Si: the Si(001) surface with 2 Ge, 1 Sb and 1 Si added, structure 1355fe by PBEsol => energy relative to the initial configuration 0.24 eV
HfO2: polar orthorhombic HfO2 with 1 C and 1 Zr added, and 1 Hf and 2 O removed, in charge state +2, structure 3c08e6 by PBEsol => energy relative to the initial configuration 1.14 eV
Cu: the Cu(111) surface with 2 Cu and 1 Si added, structure 19e7d8 by PBEsol => energy relative to the initial configuration -0.44 eV
SiC: 4H-SiC with 2 N added and 3 C removed, in charge state +2, structure 1b022c by PBEsol => energy relative to the initial configuration 0.30 eV
GaN: GaN with 2 C added and 1 N removed, structure e9518c by PBEsol => energy relative to the initial configuration -0.09 eV
Al2O3: α-Al2O3 with 4 N added and 2 O removed, in charge state −2, structure f85979 by PBEsol => energy relative to the initial configuration -0.71 eV
C: diamond with 1 C and 3 H added, in charge state +1, structure e65a16 by PBEsol => energy relative to the initial configuration -1.90 eV
SiO2: α-quartz with 2 C, 1 O and 2 H added, structure 20450a by PBEsol => energy relative to the initial configuration -7.32 eV
Ge: germanium with 2 O added and 1 Ge removed, in charge state −2, structure 1ddaf1 by PBEsol => energy relative to the initial configuration -0.01 eV
ZrO2: monoclinic ZrO2 with 1 H added, in charge state +1, structure 75bf90 by PBEsol => energy relative to the initial configuration 0.15 eV
In2O3: In2O3 with 3 O removed, in charge state +2, structure 61d4c4 by PBEsol => energy relative to the initial configuration 0.12 eV
InP: the InP(110) surface with 2 O and 4 H added, and 1 P removed, structure 62b55e by PBEsol => energy relative to the initial configuration 0.17 eV